With r²SCAN+rVV10, we obtain for CoFI [P2_1/m] an average I-site bond length (3 nearest neighbors) of 2.728 Å.